Calculated properties

trigonal Hf4PtSe6Te4 in P3m1 / r2SCAN+D3(BJ) / density of states within about 0.4 eV of the Fermi level 0.154 states/eV per atom
rhombohedral Ga2S2Te in R-3m, ultrathin sheet, 2 layers / LDA (VWN) / density of states within about 0.2 eV of the Fermi level 0.248 states/eV per atom